DFT results

Experiment gives Si3N4 (amorphous) an electron mass of 0.5 m_e (film, approximate value). We ran PBEsol on alpha-Si3N4 (space group P31c) (-1% uniaxial strain along [11-20]) and found that its mean electron mass is 0.69 m_e.

We ran LDA on InScN2 (space group P3m1) and found that its mean electron mass is 0.21 m_e.

When ZrPtS2Se2 (space group Pm) is calculated with r2SCAN+rVV10 (remark: doubtful), the mean electron mass is 0.49 m_e.

We ran r2SCAN+D3(BJ) on mercurous sulfate (Hg2SO4) (space group P2/c) (-2% biaxial strain in the (001) plane) and found that its mean electron mass is 0.40 m_e.

When WMoS2Se2 (space group P-6m2) (-1% uniaxial strain along [1-100]) is calculated with GFN1-xTB (tight binding) (remark: doubtful: it relaxed to a cell whose proportions differ from the given one's by over 8%), the mean electron mass is 0.84 m_e.

We ran r2SCAN on Ba3SrMo4O16 (space group P1) (+1.5% biaxial strain in the (010) plane, other dimensions held) (remark: doubtful) and found that its mean electron mass is 2.45 m_e.

When HfZr2TiO8 (space group C222) (-1% biaxial strain in the (001) plane) is calculated with PBEsol, the mean electron mass is 0.81 m_e.

We ran PBE on CuAu-ordered AlGaN2 (space group P-4m2) and found that its mean electron mass is 0.24 m_e.

When alpha-MgH2 (space group P42/mnm) is calculated with r2SCAN, the mean electron mass is 0.49 m_e.

When HfZr2SiO8 (space group Pm) is calculated with r2SCAN, the mean electron mass is 0.76 m_e.

We ran rev-vdW-DF2 on W2Mo2Se5Te3 (space group P3m1) (-3% uniaxial strain along [11-20], other dimensions held) (remark: doubtful: the gap is so narrow that the bands may be inverted) and found that its mean electron mass is 0.62 m_e.

We ran r2SCAN on Ga2AlN3 (space group Imm2) (+2% uniaxial strain along [010], other dimensions held) and found that its mean electron mass is 0.22 m_e.